With PBEsol+D3, we obtain for rhombohedral ordered MgS0.6Se0.4 (R3m) a hole effective mass (harmonic mean over directions) of 0.713 m_0. With PBE, we obtain for tetragonal Ti3BC2 (I4/mmm) (under 16 GPa pressure) a calculated energy band gap of 0.00 eV. Calculations on orthorhombic Ru3NbO8 (Cmmm) with revPBE yield a N(E) within ~0.4 eV of EF of 0.597 states/eV per atom. With PBEsol, we obtain for trigonal B3N2P (P3m1) a N(E) within ~0.2 eV of EF of 0.063 states/eV per atom. With PBE, we obtain for trigonal WNbS2Se2 (P3m1) (remark: doubtful: it includes the strain energy of another functional's geometry) a formation energy per atom of -0.80 eV/atom. With PBEsol, we obtain for orthorhombic Ti2ZrHfO8 (C222) ([010] axis strained uniaxially by -3%) a calculated energy band gap of 2.13 eV. Calculations on triclinic Co2BaGe2O8 (P1) with PBE+U yield a maximum local spin moment of 3.040 μB. Calculations on orthorhombic NiPtMnFe (Pmmm) (under biaxial strain of +3% in the (001) plane, other dimensions fixed) with PBE yield a calculated energy band gap of 0.00 eV. Calculations on CuAu-ordered Al0.5Ga0.5As (P-4m2) ([100] axis strained uniaxially by +1%) with PBEsol yield a calculated energy band gap of 1.02 eV. Calculations on hexagonal molybdenum monophosphide (P63/mmc) with PBEsol (remark: doubtful) yield a DOS at the Fermi level of 0.458 states/eV per atom. In experiments on TiO2 (P42/mnm), the density is 4.23 g/cm³ (rutile) and a = 4.594, c = 2.958 Å (rutile, 298 K). Calculations on rutile titanium(IV) oxide with PBE yield a crystal density of 4.155 g/cm³, a mean distance to the closest neighbouring atom of 1.958 Å, a unit cell dimension a of 4.640 Å, a c-axis lattice parameter of 2.965 Å and an average nearest-neighbor distance at the 6-coordinate Ti site of 1.973 Å. Calculations on orthorhombic TiZrHf2O8 (C222) (+1% (001) biaxial strain) with HSE06 yield a calculated Eg^dir of 4.659 eV. Calculations on In2Ga2Sb3P (R3m) (+1.5% uniaxial strain along [11-20]) with PBE yield a unit cell dimension a of 4.440 Å, a c-axis lattice parameter of 42.98 Å, a crystal density of 5.136 g/cm³, a mean distance to the closest neighbouring atom of 2.628 Å, a minimum first-shell distance around In of 2.661 Å and a maximum first-shell In–neighbour separation r_max of 2.887 Å. In the lab, Ag (Fm-3m) at ambient pressure shows a plasma energy of 9.1 eV (Drude model parameter). Calculations on Ag (Fm-3m) (at 7.5 GPa) with revPBE yield a N(E) within ~0.2 eV of EF of 0.265 states/eV per atom, a mean magnitude of the group velocity on the Fermi surface of 14.14 10⁵ m/s, an intraband plasma frequency ωp (isotropic average) of 9.154 eV and a directionally averaged resistivity–mean free path product of 8.442 10⁻¹⁶ Ω m². Calculations on rhombohedral AgLi2Ge (R-3m) (under 1.5 GPa pressure) with PBE yield a ΔV/V of -2.713 %. Calculations on monoclinic GaAlO3 (Cm) with PBE+D4 yield a cell volume per atom of 13.7 Å3/atom. In the lab, Ir (Fm-3m) shows a shear modulus of 208.88 GPa (A1 (fcc)), a Young's modulus of 517 GPa (polycrystal, annealed), a C11 of 600 GPa (fcc, single crystal, 298 K) and a C12 of 242 GPa (single crystal, 300 K). With r²SCAN, we obtain for face-centered cubic iridium a N(E) within ~0.2 eV of EF of 0.893 states/eV per atom, a mean magnitude of the group velocity on the Fermi surface of 8.038 10⁵ m/s, a GH of 235.9 GPa, a polycrystalline Young's modulus (Hill) of 586.2 GPa, an elastic modulus C11 of 632.2 GPa and an elastic modulus C12 of 253.0 GPa. With r²SCAN, we obtain for HgHF (F-43m) a cell volume per atom of 13.4 Å3/atom. When unstrained KTa0.5Nb0.5O3 (alloy) is measured, the band gap is 3.6 eV. Calculations on tetragonal NbTaK2O6 (P4mm) ([100] axis strained uniaxially by -0.75%) with PBE yield a calculated energy band gap of 1.60 eV. Calculations on orthorhombic Hf2MgO5 (Cmcm) ([001] axis strained uniaxially by +0.75%) with PBEsol yield a unit cell dimension a of 3.930 Å, a unit cell dimension b of 10.24 Å, a c-axis lattice parameter of 10.44 Å, a crystal density of 7.296 g/cm³, a mean distance to the closest neighbouring atom of 2.009 Å and a minimum first-shell distance around Mg of 2.001 Å. With r²SCAN, we obtain for In2AlP2As (P3m1) a hole effective mass (harmonic mean over directions) of 0.195 m_0, a GH of 36.46 GPa, a polycrystalline Young's modulus (Hill) of 93.31 GPa, an elastic modulus C11 of 125.2 GPa and an elastic modulus C12 of 45.14 GPa. With PET-OMAD-S+D3(BJ) (machine-learned potential), we obtain for trigonal ordered WS0.75Se1.25 (P3m1) (P3m1-type order, 25% pairs of dissimilar atoms) an E − E(P3m1 order, 30% unlike pairs) of 3.318 meV per atom. Calculations on CoPtCu6 (P-6m2) with PBEsol yield a N(E) within ~0.2 eV of EF of 0.843 states/eV per atom, a spin polarisation near the Fermi level of -61.20 % and a maximum local spin moment of 1.466 μB. With PBEsol, we obtain for a sheet of Sn2SeTe a hole effective mass (harmonic mean over directions) of 0.054 m_0.